Simulation summary

a Si dangling bond (backed by three O) near the interface of SiO2 on Si(110) (4.3 Å into the amorphous SiO2 from interface 2, total charge 0, reaction: Si-H + HF → Si-F + H2) was studied in HISS + transition-state theory with a kT/h prefactor (remark: one path at one site in one model; not checked against measurements), where its log10 of the zero-point-corrected reverse rate per second (at 125 °C) equals -22.7 and its log10 of the zero-point-corrected reverse rate per second (at 400 °C) equals -7.9.